Simulation summary

r2SCAN meta-GGA gives Pt<sub>2</sub>CaO<sub>4</sub> in P4<sub>2</sub>/mmc, No. 131 an elastic constant (C11) of 132 GPa, an elastic constant (C12) of 37.2 GPa, an elastic constant (C13) of 60.4 GPa, an elastic constant (C33) of 344 GPa, an elastic constant (C44) of 41.2 GPa and an elastic constant (C66) of 21.6 GPa. r2SCAN meta-GGA predicts that AlGaAg<sub>2</sub> in Pmm2, No. 25 has an elastic constant (C11) of 149 GPa, an elastic constant (C12) of 74.9 GPa, an elastic constant (C13) of 62.0 GPa, an elastic constant (C22) of 123 GPa, an elastic constant (C23) of 70.8 GPa and an elastic constant (C33) of 167 GPa. r2SCAN meta-GGA predicts that Au<sub>2</sub>IrSc<sub>8</sub> in C2/m, No. 12 has an elastic constant (C11) of 142 GPa, an elastic constant (C12) of 54.9 GPa, an elastic constant (C13) of 62.6 GPa, an elastic constant (C22) of 155 GPa, an elastic constant (C23) of 61.6 GPa and an elastic constant (C33) of 148 GPa. r²SCAN+U predicts that Y2MnF8 in C2/m has an elastic constant (C46) of 9.5 GPa. r²SCAN+rVV10 predicts that GaZnCu<sub>2</sub>Te<sub>4</sub> in I-42m, No. 121 has an elastic constant (C11) of 74.2 GPa, an elastic constant (C12) of 48.9 GPa, an elastic constant (C13) of 49.7 GPa, an elastic constant (C33) of 75.1 GPa, an elastic constant (C44) of 29.2 GPa and an elastic constant (C66) of 22.4 GPa. r2SCAN meta-GGA predicts that Al<sub>3</sub>Ni<sub>2</sub>Ca<sub>2</sub> in C2/m, No. 12 has an elastic constant (C44) of 80.8 GPa, an elastic constant (C55) of 36.6 GPa, an elastic constant (C66) of 38.1 GPa, an elastic constant (C15) of -11.1 GPa, an elastic constant (C25) of -0.8 GPa and an elastic constant (C35) of 27.6 GPa. r2SCAN meta-GGA predicts that Al3Si2O7(OH)3 in P-1 has an elastic constant (C11) of 254 GPa, an elastic constant (C12) of 78.8 GPa, an elastic constant (C13) of 82.4 GPa, an elastic constant (C22) of 292 GPa, an elastic constant (C23) of 59.4 GPa and an elastic constant (C33) of 276 GPa. r²SCAN+rVV10 gives Na3BiO(OH)4·2H2O in P-1 an elastic constant (C44) of 7.8 GPa, an elastic constant (C55) of 9.0 GPa, an elastic constant (C66) of 34.1 GPa, an elastic constant (C14) of -1.6 GPa, an elastic constant (C15) of 1.3 GPa and an elastic constant (C16) of 2.3 GPa. r²SCAN+rVV10 gives MnZn<sub>4</sub>Te<sub>5</sub> in Cm, No. 8 an elastic constant (C46) of 5.7 GPa. r2SCAN meta-GGA predicts that parawollastonite (CaSiO<sub>3</sub>) in P2<sub>1</sub>/c, No. 14 has an elastic constant (C46) of 2.1 GPa. r2SCAN meta-GGA predicts that Al<sub>3</sub>Pd<sub>4</sub>Ge in R3, No. 146 has an elastic constant (C15) of 0.8 GPa. r²SCAN+rVV10 predicts that C<sub>24</sub>H<sub>42</sub>As<sub>2</sub>Cl<sub>2</sub>Pt in P-1, No. 2 has an elastic constant (C24) of -1.8 GPa, an elastic constant (C25) of 0.3 GPa, an elastic constant (C26) of 2.4 GPa, an elastic constant (C34) of -1.2 GPa, an elastic constant (C35) of -2.8 GPa and an elastic constant (C36) of 1.7 GPa. r2SCAN meta-GGA predicts that Ga<sub>2</sub>ZnRhBa in P4/mmm, No. 123 has an elastic constant (C11) of 190 GPa, an elastic constant (C12) of 22.9 GPa, an elastic constant (C13) of 17.4 GPa, an elastic constant (C33) of 173 GPa, an elastic constant (C44) of 23.4 GPa and an elastic constant (C66) of 24.5 GPa. r2SCAN meta-GGA predicts that Ca2RhAu in P4/mmm has an elastic constant (C11) of 104 GPa, an elastic constant (C12) of 41.9 GPa, an elastic constant (C13) of 47.5 GPa, an elastic constant (C33) of 94.5 GPa, an elastic constant (C44) of 32.8 GPa and an elastic constant (C66) of 27.5 GPa. r2SCAN meta-GGA gives CsCOF3 in P21/c an elastic constant (C46) of 0.0 GPa. r²SCAN+rVV10 predicts that VTaSe<sub>4</sub> in C2/m, No. 12 has an elastic constant (C11) of 42.9 GPa, an elastic constant (C12) of 18.6 GPa, an elastic constant (C13) of 23.5 GPa, an elastic constant (C22) of 128 GPa, an elastic constant (C23) of 14.0 GPa and an elastic constant (C33) of 96.8 GPa. r2SCAN meta-GGA predicts that PtLuGe in Pnma, No. 62 has an elastic constant (C44) of 74.5 GPa, an elastic constant (C55) of 63.2 GPa and an elastic constant (C66) of 44.4 GPa. r²SCAN+rVV10 gives Tl2PbZrS4 in C2/c an elastic constant (C44) of 35.4 GPa, an elastic constant (C55) of 34.5 GPa, an elastic constant (C66) of 22.0 GPa, an elastic constant (C15) of -8.1 GPa, an elastic constant (C25) of 10.4 GPa and an elastic constant (C35) of -9.0 GPa. r²SCAN+rVV10 predicts that HgC<sub>4</sub>N<sub>2</sub>H<sub>4</sub>Cl<sub>2</sub> in C2/m, No. 12 has an elastic constant (C46) of -2.7 GPa. r2SCAN meta-GGA predicts that MnMg<sub>6</sub>Se<sub>8</sub> in Fm-3m, No. 225 has an elastic constant (C11) of 112 GPa, an elastic constant (C12) of 31.3 GPa and an elastic constant (C44) of 37.4 GPa. r2SCAN meta-GGA predicts that Zn<sub>3</sub>Ag<sub>9</sub>La in C2/m, No. 12 has an elastic constant (C46) of -0.3 GPa. r²SCAN+rVV10 predicts that C<sub>3</sub>H<sub>4</sub>ON<sub>2</sub>S in P-1, No. 2 has an elastic constant (C45) of -0.2 GPa, an elastic constant (C46) of 9.3 GPa and an elastic constant (C56) of -1.9 GPa. r2SCAN meta-GGA gives MgV2O6 in C2/m an elastic constant (C11) of 61.3 GPa, an elastic constant (C12) of -0.8 GPa, an elastic constant (C13) of 23.7 GPa, an elastic constant (C22) of 134 GPa, an elastic constant (C23) of 62.3 GPa and an elastic constant (C33) of 115 GPa. r2SCAN meta-GGA predicts that NbSrO<sub>3</sub> in Cmcm, No. 63 has an elastic constant (C44) of 52.6 GPa, an elastic constant (C55) of 69.7 GPa and an elastic constant (C66) of 60.1 GPa.